Within DFT-r2SCAN, CaCo2PtSi2 [Imma, #74] is found to have a width of hyperbolic range of 0.00 eV and a mean interband ε2 from 800 to 2500 nm of 33. Within DFT-r2SCAN, Sc6IrSe2 [P-62m, #189] is found to have a width of hyperbolic range of 0.00 eV and a mean interband ε2 from 800 to 2500 nm of 33. PtCuZn6 [R-3m, #166] was studied in DFT-r2SCAN, where its width of hyperbolic range equals 0.00 eV and its mean interband ε2 from 800 to 2500 nm equals 19. Within DFT-r2SCAN, Ni3Cu2 [R-3m, #166] is found to have a width of hyperbolic range of 0.00 eV and a mean interband ε2 from 800 to 2500 nm of 50. Within DFT-r2SCAN, SrSc4Cu5 [P4/mmm, #123] is found to have a width of hyperbolic range of 0.00 eV and a mean interband ε2 from 800 to 2500 nm of 27. Within DFT-r2SCAN, Ta3Mo4Cr [P4/mmm, #123] is found to have a width of hyperbolic range of 0.00 eV and a mean interband ε2 from 800 to 2500 nm of 36. Sc2Pt4Al3 [Cmce, #64] was studied in DFT-r2SCAN, where its width of hyperbolic range equals 0.00 eV and its mean interband ε2 from 800 to 2500 nm equals 41. Sc3Au2Al4 [C2/m, #12] was studied in DFT-r2SCAN, where its width of hyperbolic range equals 0.00 eV and its mean interband ε2 from 800 to 2500 nm equals 38.